First-principles data

r²SCAN gives a Ga atom (bonded to 4 O; 3.41 Å from the defect) at an O vacancy holding one H (charge -1; as H on metal; the missing O was bonded to 1 In and 2 Ga; nearest metals Ga at 1.8 Å, In at 2.1 Å, Ga at 2.1 Å, Ga at 3.4 Å and Ga at 3.6 Å) in a-InGaO (In:Ga = 1:5) (remark: such values missed their lab check; a learned potential made the glass; metals trap two of the electrons, and in HSE06 such forms are almost never as stable as charge +1) a ⁷¹Ga quadrupole coupling constant (C_Q) of -21.6 MHz and a η_Q of 0.20. r²SCAN with semicore states predicts that a Ga atom (bonded to 4 O at 1.82 to 1.87 Å) in amorphous indium gallium zinc oxide with an atomic ratio of In:Ga:Zn = 2:1:3 (melt-quench model no. 3, without defects) (remark: such values missed their lab check; a learned potential made the glass) has a ⁷¹Ga quadrupole coupling constant (C_Q) of -15.0 MHz. HSE06 on r²SCAN geometries predicts that a Ga atom (with a share of the trapped electrons; neighbours O at 1.84, 1.91 and 2.28 Å; nearest metal Zn at 2.36 Å; 3.2 Å from the defect) at interstitial H (charge -1; as a hydroxyl; nearest metals Ga at 2.4 Å, Zn at 2.5 Å, Zn at 2.6 Å, Zn at 2.6 Å and Ga at 2.7 Å) in amorphous Ga-Zn oxide (Ga:Zn = 2:1) (remark: such values missed their lab check; a learned potential made the glass; metals trap two of the electrons; includes a lasting rearrangement of the glass) has a ⁷¹Ga quadrupole coupling constant (C_Q) of 44.2 MHz and a η_Q of 0.85. r²SCAN gives a Ga atom (neighbours O at 1.81, 1.82 and 1.83 Å; H at 1.65 Å; nearest metal Zn at 2.89 Å; 1.65 Å from the defect) at an O vacancy holding two H (charge 0; as two H on metals; the missing O was bonded to 1 Ga and 3 Zn; nearest metals Ga at 1.8 Å, Zn at 2.0 Å, Zn at 2.7 Å, Zn at 2.8 Å and Zn at 3.1 Å) in a-GaZnO (Ga:Zn = 1:5) (remark: such values missed their lab check; a learned potential made the glass) a ⁷¹Ga quadrupole coupling constant (C_Q) of -8.2 MHz and a η_Q of 0.79. r²SCAN gives a Ga atom (bonded to 4 O; 3.25 Å from the defect) at an O vacancy holding one H (charge -1; as H on metal; the missing O was bonded to 1 In, 1 Ga and 1 Zn; nearest metals Zn at 1.9 Å, Ga at 1.9 Å, In at 2.2 Å, Ga at 3.2 Å and In at 3.7 Å) in amorphous indium gallium zinc oxide with an atomic ratio of In:Ga:Zn = 3:2:1 (remark: such values missed their lab check; a learned potential made the glass; metals trap two of the electrons, and in HSE06 such forms are almost never as stable as charge +1; the sign means little, as η is near 1) a ⁷¹Ga quadrupole coupling constant (C_Q) of 19.5 MHz and a η_Q of 0.98. HSE06 on r²SCAN geometries gives a Ga atom (bonded to 4 O; 3.26 Å from the defect) at interstitial H (charge -1; as a hydroxyl; nearest metals Ga at 2.4 Å, Ga at 2.5 Å, Ga at 2.6 Å, Ga at 3.1 Å and Ga at 3.2 Å) in a-GaZnO (Ga:Zn = 5:1) (remark: such values missed their lab check; a learned potential made the glass; metals trap two of the electrons; includes a lasting rearrangement of the glass) a ⁷¹Ga quadrupole coupling constant (C_Q) of 20.5 MHz. LAK on r²SCAN geometries gives a Ga atom (bonded to 5 O; 3.49 Å from the defect) at an O vacancy (charge +2; the missing O was bonded to 4 Zn; nearest metals Zn at 2.1 Å, Zn at 2.6 Å, Zn at 2.8 Å, Zn at 2.9 Å and Ga at 3.5 Å) in amorphous In-Ga-Zn oxide (In:Ga:Zn = 1:3:6) (remark: such values missed their lab check; a learned potential made the glass) a ⁷¹Ga quadrupole coupling constant (C_Q) of -6.5 MHz. HSE06 on r²SCAN geometries gives a Ga atom (bonded to 4 O and 1 H; to 4 O without the defect; 1.94 Å from the defect) at an O vacancy with one H 2.6 Å away (charge -1; as H on metal; the missing O was bonded to 3 In; the metals nearest to the vacant site are In at 1.5 Å, In at 2.0 Å, In at 2.3 Å, Ga at 3.1 Å and Zn at 3.2 Å) in amorphous indium gallium zinc oxide with an atomic ratio of In:Ga:Zn = 2:3:1 (remark: such values missed their lab check; a learned potential made the glass; metals trap two of the electrons, and in HSE06 such forms are almost never as stable as charge +1) a ⁷¹Ga quadrupole coupling constant (C_Q) of -20.2 MHz. LAK on r²SCAN geometries predicts that a Ga atom (bonded to 4 O; 2.37 Å from the defect) at interstitial H (charge -1; as H on metal; nearest metals Zn at 1.6 Å, Ga at 2.1 Å, Ga at 2.4 Å, Zn at 3.0 Å and Zn at 3.1 Å) in a-GaZnO (Ga:Zn = 1:1) (remark: such values missed their lab check; a learned potential made the glass; usually not the lowest form at this charge) has a ⁷¹Ga quadrupole coupling constant (C_Q) of -17.9 MHz. r²SCAN predicts that a Ga atom (neighbours O at 1.77, 1.87 and 1.90 Å; H at 1.74 Å; nearest metal Ga at 3.15 Å; 1.74 Å from the defect) at an O vacancy holding one H (charge +1; as H on metal; the missing O was bonded to 1 In and 2 Ga; nearest metals Ga at 1.8 Å, Ga at 1.9 Å, In at 2.4 Å, Ga at 3.2 Å and Ga at 3.5 Å) in amorphous indium gallium zinc oxide with an atomic ratio of In:Ga:Zn = 1:4:1 (remark: such values missed their lab check; a learned potential made the glass) has a ⁷¹Ga quadrupole coupling constant (C_Q) of -24.8 MHz and a η_Q of 0.79. HSE06 on r²SCAN geometries predicts that a Ga atom (bonded to 5 O; to 4 O without the defect; 3.47 Å from the defect) at an O vacancy (charge +2; the missing O was bonded to 2 In, 1 Ga and 1 Zn; nearest metals Ga at 2.1 Å, In at 2.3 Å, Zn at 2.6 Å, In at 3.1 Å and Zn at 3.3 Å) in amorphous indium gallium zinc oxide with an atomic ratio of In:Ga:Zn = 1:2:1 (remark: such values missed their lab check; a learned potential made the glass) has a ⁷¹Ga quadrupole coupling constant (C_Q) of 14.4 MHz. r²SCAN gives a Ga atom (bonded to 4 O; 3.26 Å from the defect) at an O vacancy holding one H (charge -1; as H on metal; the missing O was bonded to 3 In and 1 Zn; nearest metals In at 1.8 Å, In at 2.2 Å, Zn at 2.2 Å, In at 2.3 Å and Zn at 3.7 Å) in amorphous In-Ga-Zn oxide (In:Ga:Zn = 2:1:2) (remark: such values missed their lab check; a learned potential made the glass; it may ionize in a larger cell; metals trap two of the electrons, and in HSE06 such forms are almost never as stable as charge +1) a ⁷¹Ga quadrupole coupling constant (C_Q) of 12.9 MHz and a η_Q of 0.75. LAK on r²SCAN geometries gives a Ga atom (bonded to 6 O; to 5 O without the defect; 3.78 Å from the defect) at an O vacancy (charge +2; the missing O was bonded to 3 Ga; nearest metals Ga at 1.9 Å, Ga at 2.4 Å, Ga at 2.7 Å, Ga at 3.0 Å and Ga at 3.2 Å) in amorphous Ga2O3 (remark: such values missed their lab check; a learned potential made the glass) a ⁷¹Ga quadrupole coupling constant (C_Q) of 15.1 MHz. HSE06 on r²SCAN geometries gives a Ga atom (bonded to 4 O; 3.88 Å from the defect) (the lower in coupling of 2 such) at an O vacancy holding two H (charge +2; as one H on metal and a hydroxyl; the missing O was bonded to 3 Ga; nearest metals Ga at 2.0 Å, Ga at 2.1 Å, Ga at 2.3 Å, Ga at 2.8 Å and Ga at 3.1 Å) in a-InGaO (In:Ga = 1:2) (remark: such values missed their lab check; a learned potential made the glass) a ⁷¹Ga quadrupole coupling constant (C_Q) of -10.3 MHz. r²SCAN gives a Ga atom (neighbours O at 1.83, 1.89 and 1.93 Å; H at 1.55 Å; nearest metal Ga at 3.11 Å; 1.55 Å from the defect) at an O vacancy with one H 3.8 Å away (charge -1; as H on metal; the missing O was bonded to 3 Ga; the metals nearest to the vacant site are Ga at 1.4 Å, In at 2.1 Å, Zn at 2.4 Å, Ga at 3.3 Å and Ga at 3.4 Å) in amorphous In-Ga-Zn oxide (In:Ga:Zn = 1:3:2) (remark: such values missed their lab check; a learned potential made the glass; metals trap two of the electrons, and in HSE06 such forms are almost never as stable as charge +1) a ⁷¹Ga quadrupole coupling constant (C_Q) of -27.5 MHz and a η_Q of 0.38. HSE06 on r²SCAN geometries predicts that a Ga atom (neighbours O at 1.89, 1.89, 1.90 and 2.16 Å; H at 1.69 Å; nearest metal Ga at 3.09 Å; 1.69 Å from the defect) at interstitial H (charge -1; as H on metal; nearest metals Ga at 1.7 Å, In at 2.2 Å, In at 2.8 Å, Ga at 2.9 Å and Ga at 3.1 Å) in a-InGaO (In:Ga = 2:1) (remark: such values missed their lab check; a learned potential made the glass; the structure isn't a minimum in HSE06; usually not the lowest form at this charge) has a ⁷¹Ga quadrupole coupling constant (C_Q) of -7.8 MHz and a η_Q of 0.79. r²SCAN predicts that a Ga atom (bonded to 4 O; 3.89 Å from the defect) at interstitial H (charge +1; as a hydroxyl; nearest metals Ga at 2.3 Å, Zn at 2.4 Å, Ga at 2.4 Å, Ga at 2.6 Å and Zn at 2.7 Å) in a-GaZnO (Ga:Zn = 1:2) (remark: such values missed their lab check; a learned potential made the glass) has a ⁷¹Ga quadrupole coupling constant (C_Q) of 15.2 MHz and a η_Q of 0.26. LAK on r²SCAN geometries predicts that a Ga atom (bonded to 4 O; 3.37 Å from the defect) at interstitial H (charge +1; as a hydroxyl; nearest metals Zn at 2.3 Å, Zn at 2.5 Å, Ga at 2.7 Å, Ga at 3.0 Å and In at 3.0 Å) in amorphous InGaZnO4 (cooled at 270 K/ps) (remark: such values missed their lab check; a learned potential made the glass) has a ⁷¹Ga quadrupole coupling constant (C_Q) of -17.2 MHz.